Simulation summary

Within TASK on r²SCAN+rVV10 geometries, ferroelectric orthorhombic (Pca2_1) Hf0.5Zr0.5O2(111) sandwiched between short-circuited Pt(111) electrodes (6 cation planes thick, ordered alloy, fcc Pt strained to fit the film, abrupt single-domain model, polarization counted from cubic fluorite, with 1/2 O added and 1/2 H added for each outermost cation at its top interface, polarized toward the top interface) (remark: not checked against measurements; an electrode reconstructed) is found to have an out-of-plane electric field in the film (negative when opposite to the polarization) of 1.8 MV/cm.